With r²SCAN on a learned potential's geometries, we obtain for one helium atom introduced into the amorphous WSi$_2$ structure (results from individual cells averaged) (remark: a learned potential made the glass) a mean hop length along the easiest spanning path of 1.8 Å.